[r²SCAN] BaMg6Au3 [P21/m]: mean Bader basin volume V_Bader of Ba = 30.2 Å^3, mean Bader basin volume V_Bader of Mg = 9.9 Å^3, mean Bader basin volume V_Bader of Au = 48.4 Å^3
[r²SCAN+U+rVV10] RbMgVI6 [C2]: mean Bader basin volume V_Bader of Rb = 30.4 Å^3, mean Bader basin volume V_Bader of Mg = 6.4 Å^3, mean Bader basin volume V_Bader of V = 11.8 Å^3, mean Bader basin volume V_Bader of I = 51.0 Å^3